Calculated properties

In2S2Te (space group R3m, no. 160), uniaxial [0001] strain of -0.75%; HSE06+D3(BJ); theoretical band gap 0.0 eV